Ru (ruthenium) (P6_3/mmc, no. 194), solute element Co at the (0001)-oriented free surface, dense-packed B step with triangular microfacets, non-reconstructed (01-19) vicinal with an A-B-A-B step sequence and 10.5 Å mean step spacing, hcp-site Co_ad on the terrace, one every 8.1 Å of step | PBEsol | local magnetic moment on Co: 1.6 μB
ZrSi2 (Cmcm), P trapped at a vacancy of Zr, P next to 2 Si and 5 Zr, one Si atom moved from its own site to a site of Zr | RPBE on rescaled r²SCAN geometries (remark: not checked against measurements) | Eb of interstitial P to the vacancy (no ZPE, Eb > 0 for attraction): 2.41 eV | P–vacancy binding energy (relative to interstitial P, positive for attraction, with r2SCAN ZPE correction): 2.41 eV
the aqueous cleavage of the In-N bond of In(OH)2(H2O)-NHIn(OH)2(H2O) (a cluster model of InN) by acid hydrolysis with H3O⁺, 3 further explicit waters, etchant at 1 mol/L, hydrolysis | LC-ωPBE-D3(BJ)/SMD//B3LYP-D4 (remark: this method missed its lab check; includes the metal's uptake of water; the metal may hold too few waters; forms with a further bridge, which can be much lower, were left out) | ΔG of the reactant complex vs. separated reactants (25 °C): -77.3 kJ/mol | relative free energy of the transition state with respect to the separated reactants, In-N scission and H transfer at 25 °C: 6.4 kJ/mol | Gibbs free energy of the product complex relative to the separated reactants at 25 °C: -91.6 kJ/mol
diamond(111), with one H on each top C atom, ordered monolayer of the alkene C6H12 (C-H* + R-CH=CH2 → C-CH2CH2R*, R = butyl), 3.65 molecules per nm², 1 per cell | r²SCAN+rVV10 on rev-vdW-DF2 geometries (remark: this kind of calculation missed its lab check; such changes were mostly too negative) | coating-induced vacuum level shift without band bending: -0.25 eV